Calculations on an interstitial Rh atom in fluorinated silicate glass (SiOF) containing 7% F (charge -1, Fermi level at mid-gap, mean over cells' lowest sites) with DFT-r2SCAN (remark: not checked against measurements; the glass is a bond-switching model) yield a solution energy (against bulk Rh) of 5.62 eV and a solution energy (against a free Rh atom) of 0.22 eV. With DFT-r2SCAN, we obtain for Pca2₁ Hf0.5Zr0.5O2 with 18.8% Fe on cation sites, compensated by vacancies on 4.69% of O sites (stress-free, one quasi-random Hf13Zr13Fe6O61 cell, single domain, axis 1 the long one and 3 along the polarization as counted from fluorite) (remark: not checked against measurements; an electronic state is unsure) a piezoelectric constant e33 of -1.37 C/m², a piezoelectric constant e31 of -1.49 C/m², a piezoelectric constant e32 of -1.30 C/m², a piezoelectric constant e15 of -0.21 C/m² and a piezoelectric constant e24 of 0.57 C/m². Calculations on a complex of a carbon dopant on a silicon site and a lithium interstitial in alpha-quartz SiO2 (P3221, #154) (charge 0, C1 symmetry) with RPBE at r2SCAN's lattice yield a mean distance from C to 2 O neighbours (for the defect's C) of 1.356 Å. Calculations on the isolated neutral Cr–Kr diatomic system (lowest electronic state found, head-on collision, by centre-of-mass energy) with scalar-relativistic MP2 (remark: not checked against measurements) yield a distance of closest approach (at 1 eV) of 2.248 Å, a distance of closest approach (at 3 eV) of 1.957 Å, a distance of closest approach (at 30 eV) of 1.343 Å, a distance of closest approach (at 100 eV) of 1.047 Å, a distance of closest approach (at 300 eV) of 0.805 Å and a distance of closest approach (at 1000 eV) of 0.564 Å.